crystal	space group	system	theory	work function [eV]
V₄Rh₅	-	(100) slab, film thickness ~8 Å, {110}-oriented with respect to the parent cubic axes	DFT (PBEsol)	4.4
HfTaNb₂C₄	No. 160	(11-20) surface, 6.3 Å slab	DFT (r2SCAN)	3.9
RbKN₄	No. 12	(010) surface, 4.4 Å slab	DFT (PBEsol)	1.5
ScZr₂Zn₆	-	(10-10) slab, film thickness ca. 13 Å, Miller–Bravais indices {11-20} in the hexagonal parent, Li substitution at the outermost Zn positions	hybrid DFT (HSE06)	4.2